Calculated properties

Formula, Symmetry, Case, Functional, Remark, Result, observed
CaBiAsO6, "P312, no. 149", -, HSE06+BSE, -, binding energy E_bind of the lowest momentum-direct exciton 0.734 eV; energy of the lowest optically active exciton 3.073 eV; refractive index at λ = 589 nm from the Bethe–Salpeter equation 2.098, -
BaZrGeO5, "C2/c, no. 15", -, HSE06+BSE, -, binding energy E_bind of the lowest momentum-direct exciton 0.761 eV; R at 589 nm 10.92 %; refractive index at 589 nm 1.987, -
C6H12N2O4, "P-1, no. 2", -, HSE06+BSE, -, binding energy E_bind of the lowest momentum-direct exciton 2.707 eV; energy of the lowest optically active exciton 4.101 eV, -
palmierite-type Ba3Nb2O8, "R-3m, no. 166", -, HSE06+BSE, -, binding energy E_bind of the lowest momentum-direct exciton 1.137 eV; energy of the lowest optically active exciton 5.215 eV; refractive index at λ = 589 nm from the Bethe–Salpeter equation 1.984, -
Sr2SH2, P-3m1, -, HSE06+BSE, -, binding energy E_bind of the lowest momentum-direct exciton 0.676 eV; energy of the lowest optically active exciton 3.347 eV; energy at which optical absorption first reaches 10 per micrometre 3.259 eV; R at 589 nm 15.01 %; refractive index at 589 nm 2.265, -
scheelite-type SrZnF4, -, "+1.5% equibiaxial strain in (100), other strain components zero", HSE06+BSE, -, binding energy E_bind of the lowest momentum-direct exciton 1.668 eV; energy of the lowest optically active exciton 5.781 eV; energy at which optical absorption first reaches 10 per micrometre 5.647 eV; R at 589 nm 4.155 %; refractive index at 589 nm 1.512, unstrained SrZnF4 (I41/a): refractive index 1.455 (at 589 nm)
C5H5FBrN, "P21/m, no. 11", at 6 GPa, HSE06+BSE, -, binding energy E_bind of the lowest momentum-direct exciton 0.613 eV; refractive index at λ = 589 nm from the Bethe–Salpeter equation 2.207, -
LaFCl2, "P63/mmc, no. 194", (0001) in-plane biaxial strain of +0.8%, HSE06+BSE, doubtful, binding energy E_bind of the lowest momentum-direct exciton 1.420 eV; energy of the lowest optically active exciton 4.773 eV; refractive index at λ = 589 nm from the Bethe–Salpeter equation 1.845, -
Cs2SrTe2O8, "R-3m, no. 166", -, HSE06+BSE, -, binding energy E_bind of the lowest momentum-direct exciton 1.765 eV; energy of the lowest optically active exciton 3.800 eV; refractive index at λ = 589 nm from the Bethe–Salpeter equation 1.817, -
fluorosilane (SiH3F), "P21/c, no. 14", [001]–[010] shear strain: +0.75%, HSE06+BSE, -, binding energy E_bind of the lowest momentum-direct exciton 2.458 eV; energy of the lowest optically active exciton 5.294 eV; refractive index at λ = 589 nm from the Bethe–Salpeter equation 1.596, -
H6SeSBr2, R3m, -, HSE06+BSE, -, binding energy E_bind of the lowest momentum-direct exciton 0.754 eV; energy of the lowest optically active exciton 4.859 eV; refractive index at λ = 589 nm from the Bethe–Salpeter equation 2.250, -
zircon lutetium orthovanadate, -, (001) in-plane biaxial strain of +3%, HSE06+BSE, doubtful, binding energy E_bind of the lowest momentum-direct exciton 1.248 eV; energy of the lowest optically active exciton 4.052 eV; refractive index at λ = 589 nm from the Bethe–Salpeter equation 2.139, -
germanium tetrafluoride (GeF4), "Fdd2, no. 43", -, HSE06+BSE, -, binding energy E_bind of the lowest momentum-direct exciton 3.833 eV; energy of the lowest optically active exciton 4.777 eV; refractive index at λ = 589 nm from the Bethe–Salpeter equation 1.450, -
sodium hydrosulfide (NaHS), "P4/nmm, no. 129", -, HSE06+BSE, -, binding energy E_bind of the lowest momentum-direct exciton 0.996 eV; energy of the lowest optically active exciton 3.335 eV; energy at which optical absorption first reaches 10 per micrometre 3.192 eV; R at 589 nm 10.90 %; refractive index at 589 nm 1.985, -
Zr3GeO8, "I-42m, no. 121", -, HSE06+BSE, -, binding energy E_bind of the lowest momentum-direct exciton 0.562 eV; energy of the lowest optically active exciton 5.555 eV; refractive index at λ = 589 nm from the Bethe–Salpeter equation 2.232, -
sodium hydrogen selenide (NaHSe), "P4/nmm, no. 129", -, HSE06+BSE, -, binding energy E_bind of the lowest momentum-direct exciton 0.780 eV; energy of the lowest optically active exciton 2.693 eV; energy at which optical absorption first reaches 10 per micrometre 2.592 eV; R at 589 nm 13.96 %; refractive index at 589 nm 2.193, -